Simulation summary

r2SCAN+rVV10 gives the (100) face of natroxalate (sodium oxalate) a surface energy per unit area of 0.45 J m⁻².